Simulation summary

Calculations on a (112̄0)-oriented surface of rhombohedral MgCu₂Se₂ (magnesium copper selenide) (R3̄m) (11.7-Å-thick slab) with PBEsol yield a calculated bandgap energy of 0.50 eV.
Calculations on AgZnInTe3 (Cm) with HSE06 yield a calculated bandgap energy of 1.00 eV.
With r2SCAN, we obtain for orthorhombic Cs₃VO₂S₂(100) (Imm2) (16.3-Å-thick slab) a calculated bandgap energy of 2.51 eV.
Calculations on orthorhombic TiV₂C₂ (titanium vanadium carbide) (Immm) with HSE06 yield a calculated bandgap energy of 0.00 eV.